{"compound": "C16 Zr2Ni", "space_group": "I4/mcm", "system": "(321) surface, no spin", "method": "r2SCAN+rVV10", "surface energy per unit area [J/m²]": 2.22}
{"compound": "AgO₄PZn(112̄0) slab", "space_group": "P6₃", "method": "DFT (r2SCAN)", "remark": "perhaps lowered by a distortion", "surface energy per unit area [J/m²]": 0.64}